DFT results

HSE run on amorphous Al2O3, Tl replacing Al (remark: this method missed its lab check; a learned potential made the glass) finished: standard deviation of the vertical 0 → -1 trap level above the valence band edge, taken over sites = 0.42 eV, standard deviation of the vertical -1 → 0 trap level above the valence band edge, taken over sites = 0.32 eV, standard deviation of the vertical -1 → -2 trap level above the valence band edge, taken over sites = 0.38 eV, standard deviation of the vertical -2 → -1 trap level above the valence band edge, taken over sites = 0.43 eV